{"compound": "La₂NiZnS₆", "space_group": "R-3", "method": "LDA", "D(E_F) [states/eV per atom]": 0.457}
{"compound": "pyrochlore indium digermanate", "system": "+2.4% biaxial strain in the (001) plane", "method": "r2SCAN", "conduction-band effective mass [m0]": 0.20}
{"compound": "SnPtS₄", "space_group": "P2/m", "system": "+2% biaxial strain in the (001) plane", "method": "GLLB-SC", "hole eff. mass (directional harmonic avg.) [m0]": 0.609}
{"compound": "GeSi₃O₈", "space_group": "C2/m", "method": "rigid-ion Morse (force field)", "volume [A^3/atom]": 8.6}
{"compound": "Ge3Si3N8", "space_group": "R3", "system": "-4.5% biaxial strain in the (0001) plane, other dimensions held", "method": "PBEsol", "mean distance to the closest neighbouring atom [angstrom]": 1.722, "min. N–1NN distance [angstrom]": 1.697, "longest N bond length in the first coordination shell [angstrom]": 1.811}
{"compound": "FeCoMnNi", "space_group": "P4mm", "system": "on the lattice of FeCoPtNi", "method": "PBE", "mean distance to the closest neighbouring atom [angstrom]": 2.511, "mean distance d_avg of the 14 nearest atoms from the Mn site [angstrom]": 2.718}
{"compound": "GaAlO₃", "space_group": "R3c", "system": "-3% uniaxial strain along [0001]", "method": "PBEsol", "strain averaged over the two transverse directions [%]": 0.654}
{"compound": "Fe2Ni", "space_group": "P-3m1", "system": "+1.5% biaxial strain in the (10-10) plane", "method": "PBEsol", "net magnetization [μB per atom]": 1.91}
{"compound": "MgZnSc₄O₈", "space_group": "F-43m", "method": "SevenNet-0+D3(BJ) (machine-learned potential)", "remark": "without LO-TO splitting", "highest optical phonon frequency at Γ [1/cm]": 613}
{"compound": "HgMg5Se2Te4", "space_group": "P3m1", "method": "PET-OMat-S (machine-learned potential)", "frequency of the lowest Γ-point optical mode (negative values denote imaginary frequencies) [1/cm]": 18.47}
{"compound": "MgZnAl4O8", "space_group": "Cm", "system": "+1.5% biaxial strain in the (001) plane", "method": "PBE", "remark": "doubtful", "hole eff. mass (directional harmonic avg.) [m0]": 4.165}
{"compound": "MgY₂NiLi", "space_group": "Cmmm", "method": "LDA", "average DOS within approximately ±0.2 eV of the Fermi level [states/eV per atom]": 0.684}